Computed values

Ba2ZrSnO6 in #123, neutral Ba interstitial, 30-atom supercell, elemental reference states by PBE (remark: doubtful) → defect formation energy 8.79 eV
TiMo2TaS8 in Pmm2, neutral S vacancy (next to 2 Mo and 1 Ti), 24-atom cell, from the pure elements by r2SCAN+D3(BJ) → defect formation energy 2.47 eV
rhombohedral graphite (C) in R-3m, neutral C vacancy, 32-atom cell, from the pure elements by AIREBO (force field) (remark: doubtful: it includes the strain energy of another functional's geometry) → defect formation energy 7.86 eV [expt.: C (graphite, P63/mmc): vacancy formation energy 7 eV (experimental estimate)]
Sn2GeSi3N8 in Pm, neutral Ge-on-Si antisite (site 3 of 3), 28-atom cell, from the pure elements by PBE (remark: doubtful: it includes the strain energy of another functional's geometry) → defect formation energy 2.51 eV
Ga4PAs2Sb in #25, neutral As-on-Sb antisite defect, 32-atom supercell, elemental reference states by PBEsol → defect formation energy -0.56 eV
ScLiSn in #216, neutral Sc monovacancy, 24-atom supercell, elemental reference states by PBEsol (remark: doubtful: it includes the strain energy of another functional's geometry) → defect formation energy 0.76 eV
MoCrS2Se2 in P3m1, neutral Cr vacancy, 24-atom cell, from the pure elements by rev-vdW-DF2 → defect formation energy 4.07 eV
ordered Si0.5Ge2.5N4 in #6, neutral Ge monovacancy (site 1 of 5), 28-atom supercell, elemental reference states by SevenNet-l3i5 (machine-learned potential) → defect formation energy 9.05 eV
ordered Al0.25In0.75P in #215, neutral P interstitial, 32-atom supercell, elemental reference states by LDA (remark: doubtful: it includes the strain energy of another functional's geometry) → defect formation energy 2.62 eV
ordered AlAs0.5Sb0.5 in #156, neutral As monovacancy (site 3 of 3), 48-atom supercell, elemental reference states by LDA (remark: doubtful: it includes the strain energy of another functional's geometry) → defect formation energy 3.82 eV
Zr3GeO8 in I-42m, neutral Zr vacancy (4-fold site), 24-atom cell, from the pure elements by PBE → defect formation energy 16.03 eV
W2MoGeSi5 in #8, neutral Si-on-W antisite defect (next to 1 Ge and 9 Si), 27-atom supercell, elemental reference states by PBEsol (remark: doubtful: it includes the strain energy of another functional's geometry) → defect formation energy 4.18 eV